First-principles data

CuV2O6 in P-1, uniaxially strained by +0.5% along [001] by r²SCAN => lowest optical phonon at the zone centre (negative if imaginary) 102.8 cm⁻¹
BeZnTeSe in Pmc21 by evGW@r2SCAN => computed band gap 3.05 eV
GeSiC in P3m1, external pressure of 9 GPa by HSE12s => density of states within about 0.2 eV of the Fermi level 0.164 states/eV per atom
AuNO2F6 in P2/m, external pressure of 0.5 GPa by PBEsol+D3(BJ) => volume 12.3 Å³ per atom